Computed values

Within r²SCAN, Hf₂NbSi₂ [P4/mbm] is found to have an electrons per atom (filled shells, Hf 5d) of 3.2, a band centre from the Fermi level (filled shells, Hf 5d) of -2.35 eV, an electrons per atom (filled shells, Nb 4d) of 4.3, a band centre from the Fermi level (filled shells, Nb 4d) of -1.71 eV, an electrons per atom (filled shells, Si 3p) of 2.9 and a band centre from the Fermi level (filled shells, Si 3p) of -3.42 eV.
Within HSE, MnSc2Se4 [Fd-3m] is found to have a computed band gap of 1.89 eV.
MnHPO₃ [P2₁/c] was studied in r²SCAN+U, where its electrons per atom (filled shells, Mn 3d) equals 5.2, its band centre from the valence band top (filled shells, Mn 3d) equals -2.14 eV, its electrons per atom (filled shells, H 1s) equals 1.1, its band centre from the valence band top (filled shells, H 1s) equals -5.01 eV, its electrons per atom (filled shells, P 3p) equals 1.4 and its band centre from the valence band top (filled shells, P 3p) equals -6.40 eV.
FeRhPt6 [P4/mmm] was studied in r²SCAN, where its field gradient Vzz (Fe) equals -1.22 ×10²¹ V/m², its field gradient's asymmetry (Fe) equals 0.00, its field gradient Vzz (Rh) equals 0.67 ×10²¹ V/m² and its field gradient's asymmetry (Rh) equals 0.00.
LiAc₂RuO₆ [P2₁/c] was studied in r²SCAN, where its mean field temperature equals 64 K, its Curie Weiss temperature equals -172 K, its magnon bandwidth equals 21 meV and its fastest magnon speed equals 13 km/s.
Within r²SCAN+rVV10, Y₂SnI₂ [R3̄m] is found to have an electron density of states mass of 2.4 m_e, an effective density of conduction states at 300 K of 9.5e+19 per cm³, a distance to the next conduction band of 1.78 eV, a hole mass of 0.75 m_e, a hole density of states mass of 1.7 m_e and an effective density of valence states at 300 K of 5.4e+19 per cm³.
Sr₂Pd₃ZnAs₄ [P4̄m2] was studied in HSE, where its computed band gap equals 0.00 eV.
Within r²SCAN+rVV10, LiBiO₂ [P4/nmm] is found to have a hole mass (in the ab plane) of 0.26 m_e.
Within r²SCAN+rVV10, La6ZnN2 [I4/mmm] is found to have a nearest neighbours (La–N) of 2.39 Å and a nearest neighbours (La–Zn) of 3.18 Å.
Cu₅ZnGa₂ [I4/mmm] was studied in r²SCAN, where its electrons per atom (filled shells, Cu 3d) equals 9.8, its band centre from the Fermi level (filled shells, Cu 3d) equals -3.51 eV, its electrons per atom (filled shells, Zn 3d) equals 10, its band centre from the Fermi level (filled shells, Zn 3d) equals -7.79 eV, its electrons per atom (filled shells, Ga 4s) equals 1.2 and its band centre from the Fermi level (filled shells, Ga 4s) equals -7.37 eV.
Mg2ZrTa3N6 [C2/m] was studied in r²SCAN, where its mean Bader charge (Mg) equals 1.73 e, its mean Bader charge (Zr) equals 2.12 e, its mean Bader charge (Ta) equals 2.08 e and its mean Bader charge (N) equals -1.97 e.
Within r²SCAN+rVV10, ordered Y₃IrTe₁.₅Se₀.₅ [C2/m] is found to have an elastic constant (C11) of 137 GPa, an elastic constant (C12) of 34.1 GPa, an elastic constant (C13) of 47.5 GPa, an elastic constant (C22) of 121 GPa, an elastic constant (C23) of 61.1 GPa and an elastic constant (C33) of 101 GPa.
YScMg [Cmcm] was studied in r²SCAN, where its elastic constant (C11) equals 66.9 GPa, its elastic constant (C12) equals 45.4 GPa, its elastic constant (C13) equals 30.8 GPa, its elastic constant (C22) equals 86.1 GPa, its elastic constant (C23) equals 7.3 GPa and its elastic constant (C33) equals 103 GPa.
CoPd₂Au [R3̄m] was studied in r²SCAN, where its formation energy equals 0.01 eV per atom.
Within r²SCAN, Ti₂Nb₃Si₄ [P2₁/c] is found to have a permittivity at 633 nm (ε1) of 1.8 and a permittivity at 633 nm (ε2) of 20.
Cs₂KUTe₄ [P2/m] was studied in r²SCAN+rVV10, where its electron density of states mass equals 6.6 m_e, its effective density of conduction states at 300 K equals 4.2e+20 per cm³, its distance to the next conduction band of its spin equals 0.06 eV, its hole mass equals 1.2 m_e, its hole density of states mass equals 1.2 m_e and its effective density of valence states at 300 K equals 3.1e+19 per cm³.